Calculated properties

According to DFT-r2SCAN, NbSiO4 [Pmmn] has a bulk modulus B of 132 GPa.
According to DFT-r2SCAN, Gd₃YO₆ [R3̄] has a bulk modulus B of 142 GPa.
In the lab, MnTe2 (Pnnm) shows a bulk modulus of 36 GPa (marcasite). At the DFT-r2SCAN level, MnTe₂ [Pnnm] shows a bulk modulus B of 39 GPa.
According to r2SCAN+rVV10, gamma-PtBi₂ has a bulk modulus B of 55 GPa.
At the DFT-r2SCAN level, CaSb₄O₈ [P1̄] shows a bulk modulus B of 66 GPa.
According to r2SCAN+rVV10, Ag2PdF4 [I4/mmm] has a bulk modulus B of 54 GPa.
According to r2SCAN+U, monoclinic Gd₂Mo₃O₁₂ has a bulk modulus B of 74 GPa.
At the DFT-r2SCAN level, Y₂NS [R3̄m] shows a bulk modulus B of 126 GPa.